Simulation summary

formula	space group	case	functional	remark	result
H interstitial near the amorphous La2O3/amorphous SiO2 interface	-	a-La2O3 side, 3.1 Å from interface 1, nearest neighbors 1 La and 1 O (q = +1), 3 La (q = -1)	TASK	one site in one model; the same calculation in HSE06 missed its lab check	transition level above valence band of amorphous La2O3 (+1/-1) 2.71 eV
monoclinic hafnium oxide	P2_1/c, #14	interstitial Fe atom (Fe_{i}), total magnetization (μB): 4 for q = +2, 3 for q = +1	HISS	such values missed their lab check	emission width at 0 K (electron capture at charge +2) 0.52 eV
Au on Ta's site in amorphous Ni50Ta50	-	mean over sites	DFT-r2SCAN	not checked against measurements; a learned potential made the glass; only 2 sites gave a value; sites were chosen for an easy hop of the host's atom	binding energy to a neighbouring Ta vacancy (positive if they attract) 0.06 eV; barrier to hop into a neighbouring Ta vacancy 0.35 eV
amorphous InGaZnO_x (In/Ga/Zn molar ratio 2/1/2)	-	In atom (bonded to 5 O; 2.58 Å from the defect) at an O vacancy (charge +2; the missing O was bonded to 1 In, 1 Ga and 2 Zn; nearest metals Ga at 2.1 Å, Zn at 2.4 Å, In at 2.6 Å, Zn at 2.8 Å and In at 3.1 Å)	DFT-r2SCAN	not checked against measurements; a learned potential made the glass; includes a lasting rearrangement of the glass; without the cell's charged background, about 0.2 eV higher per unit of positive charge; with the core hole its sign may differ	initial-state In 1s binding-energy shift (relative to its element's mean in the defect-free film) -0.30 eV; initial-state In 1s binding-energy shift (relative to the same atom without the defect) -0.08 eV
unmodified aluminum (111)	-	ordered monolayer of the alkyne C8H6 (R-C≡CH → RCC* + ½ H2, R = phenyl), molecules packed at 4.15 per nm², 2 to a cell	rev-vdW-DF2	this kind of calculation missed its lab check; such changes were mostly too negative; a thicker slab binds a little more weakly	change in work function on coating -0.82 eV
the gas-phase protolysis SiH2Cl2 + CH3CH2OH → SiH2ClOCH2CH3 + HCl	-	-	ωB97M-V//ωB97X-D3(BJ)	-	Eckart tunneling factor at the highest transition state (100 °C) 1; Eckart tunneling factor at the highest transition state (200 °C) 1; Eckart tunneling factor at the highest transition state (300 °C) 1; Eckart tunneling factor at the highest transition state (400 °C) 1
tetragonal rutile tin dioxide	-	Be dopant on a Sn site (BeSn), defect charge -2, Be in a relaxed off-site position, scattering by free carriers excluded, 1e20 defects per cm³, mean over crystal directions	PBEsol (partly with r2SCAN force constants) + T-matrix and Boltzmann transport	the same calculation in r2SCAN missed its lab check on dopants that give free carriers	lattice thermal conductivity at 300 K (with only the defect's mass change) 32.7 W/(m K)
a-InGaO (In:Ga = 1:5)	-	Ga atom (bonded to 4 O at 1.80 to 1.91 Å), pristine, quenched model 4	HSE06 on r2SCAN geometries	such values missed their lab check; a learned potential made the glass	quadrupole coupling C_Q of ⁷¹Ga -17.8 MHz
polar orthorhombic ZrO2 (space group Pca2_1) with 3.12% of the cations replaced by Sc and 1.56% of the anions replaced by Cl	-	unstressed, one Zr31ScO63Cl SQS, uniform polarization inversion, SA-type oxygen displacement across the cation planes, Pbcm structure on the path	r2SCAN+rVV10	not checked against measurements	switching barrier 114.6 meV per formula unit; energy of the reversed state relative to the start, with the dopants left in place 0.0 meV per formula unit; spontaneous polarization (half the charge switched along c) 64.1 μC/cm²
cubic yttrium oxide	-	O–Al complex (O_{i}–Al_{Y}), charge +1, spin 1/2, on the Y site with 6 O at a mean 2.28 Å, about C1 symmetry, nucleus: Y with 6 O at 2.22 to 2.36 Å, 2.32 Å from the atom with the most spin	DFT-HSE06	this charge is never the stable one; the isotropic part lacks core polarization	principal ⁸⁹Y hyperfine value (smallest in size) 5.33 MHz; principal ⁸⁹Y hyperfine value (middle in size) 5.54 MHz; principal ⁸⁹Y hyperfine value (largest in size) 5.88 MHz
aqueous cleavage of the Si-O bond of SiH2(SiH3)-OH (a cluster model of silicon) by F⁻	-	3 additional explicit H₂O, etchant at 1 mol L⁻¹, associative reaction path	ωB97M-V/SMD//B3LYP-D4	this method missed its lab check; no saddle was found, so a constrained structure stands in for it; in ωB97M-V/SMD it lies below a neighboring minimum, so is no barrier from that side	Gibbs energy of the second transition state relative to the separated reactants (Si-O breaks and H transfer, 25 °C) 81.5 kJ/mol
BN (boron nitride)	F-43m, #216	interstitial Mn atom (Mn_{i})	r2SCAN with HSE06 band edges	a lower state may be missing; an unsure finite-size correction; such peaks were too low in GaN	emission peak if radiative (electron capture at charge +2) 3.94 eV
monoclinic zirconia	-	Cl–C complex (ClO–CO), charge 0, spin 1/2, on the O site with 4 Zr at a mean 2.21 Å and the O site with 3 Zr at a mean 2.09 Å, about C1 symmetry, nucleus: C with 4 Zr at 2.20 to 2.31 Å and 1 Cl at 2.49 Å, part of the defect and with the most spin	PBEsol on HSE06 geometries	this charge is never the stable one	isotropic ¹³C hyperfine coupling a 34.5 MHz; axial ¹³C hyperfine coupling b (A∥ = a + 2b) 51.1 MHz; net spin on the atom (in its Voronoi cell) 0.602 electrons
Ga on Hf's site near the interface of amorphous HfO2 on amorphous InGaZn4O7	-	0.4 Å into the amorphous HfO2 from interface 2, at a site bonded to 7 O	TASK	one site in one model; a metastable level in HSE06; the same calculation in HSE06 missed its lab check	transition level above valence band of amorphous InGaZn4O7 (0/-1) 0.07 eV
reaction Mo((CH3)3CN)2(N(CH3)2)2* → Mo((CH3)3CN)2(CH3NCH2)(N(CH3)2)* + H* on Mo(110) precovered with 14.3 Al per nm²	-	slab area 1.75 × 10⁻¹⁴ cm² per cell	harmonic transition-state theory on RPBE//rev-vdW-DF2	may be too fast, as any rise to the separated fragments isn't counted; the reactant is unbound in this method, so this means little	log10 of the forward rate constant in s⁻¹ (200 °C) 2.0; log10 of the forward rate constant in s⁻¹ (300 °C) 4.0; log10 of the forward rate constant in s⁻¹ (400 °C) 5.4
amorphous In2O3	-	O atom (bonded to 4 In; 2.83 Å from the defect) at interstitial H (charge -1; as a hydroxyl; nearest metals In at 2.6 Å, In at 2.7 Å, In at 2.9 Å, In at 3.2 Å and In at 3.2 Å)	DFT-r2SCAN	not checked against measurements; a learned potential made the glass; metals trap two of the electrons, and in HSE06 such forms are almost never as stable as charge +1; includes a lasting rearrangement of the glass; without the cell's charged background, about 0.2 eV higher per unit of positive charge; with the core hole its sign may differ	initial-state O 1s binding-energy shift (relative to its element's mean in the defect-free film) -0.09 eV; initial-state O 1s binding-energy shift (relative to the same atom without the defect) -0.10 eV